Computed values

formula  system  method  remark  result
Ge–Ge scission by F⁻ in aqueous media (germanium modeled as the GeH(OH)<sub>2</sub>–GeH<sub>3</sub> cluster)  3 additional explicit H₂O, etchant at 1 mol L⁻¹, associative reaction path  PBE0-D3(BJ)/SMD//B3LYP-D4  this method missed its lab check  ΔG‡ of TS4 (H transfer) measured from the separated reactants at 25 °C 116.6 kJ mol⁻¹; relative Gibbs energy of the post-reaction complex (25 °C, separated reactants as zero) 39.1 kJ mol⁻¹
aqueous-phase Si–N bond scission by F⁻/NH<sub>4</sub>⁺ in the SiN_x model cluster SiF<sub>3</sub>-N(SiH<sub>3</sub>)<sub>2</sub>  associative reaction path, 1 M etchant as a preformed complex, 3 added explicit waters  PBE0-D3(BJ)/SMD//B3LYP-D4  this method missed its lab check  ΔG(TS4) vs. separated reactants (2 H transfers, 25 °C) 1.4 kJ mol⁻¹; ΔG<sub>IM4</sub> relative to the sum of the isolated reactants (adduct, T = 25 °C) -23.3 kJ mol⁻¹; ΔG of TS5 (Si–N cleavage) vs. separated reactants at 25 °C -18.2 kJ mol⁻¹; relative Gibbs energy of the post-reaction complex (25 °C, separated reactants as zero) -45.7 kJ mol⁻¹
the aqueous cleavage of the Si-N bond of Si(CH3)(NH2)2-NHSiH3 (a cluster model of SiCN) by HF with H3O⁺  3 further explicit waters, etchant at 1 mol/L, its parts already together, associative path  LC-ωPBE-D3(BJ)/SMD//B3LYP-D4  this method missed its lab check; no saddle was found, so a constrained structure stands in for it  ΔG‡ of TS4 (Si–N bond scission) measured from the separated reactants at 25 °C -63.0 kJ mol⁻¹
attack of H<sub>2</sub>SO<sub>4</sub>(aq) that breaks the Si–N bond of Si(NH<sub>2</sub>)<sub>3</sub>-NHSiH<sub>3</sub> (a cluster representing silicon nitride)  associative reaction path, 1 M etchant as a preformed complex, 3 added explicit waters  ωB97M-V/C-PCM//B3LYP-D4  this method missed its lab check  Gibbs energy change from the isolated reactants to the fourth transition state (silicon–oxygen bond formation) at 25 °C -69.8 kJ mol⁻¹; ΔG<sub>IM4</sub> relative to the sum of the isolated reactants (adduct, T = 25 °C) -135.9 kJ mol⁻¹; ΔG for forming the fifth intermediate, an adduct, from the separate reactants at 25 °C -75.2 kJ mol⁻¹; INT6 adduct free energy at 25 °C referenced to infinitely separated reactants -92.1 kJ mol⁻¹; Gibbs energy of the seventh transition state relative to the separated reactants (Si-N breaks, 25 °C) -81.5 kJ/mol; relative Gibbs energy of the post-reaction complex (25 °C, separated reactants as zero) -122.8 kJ mol⁻¹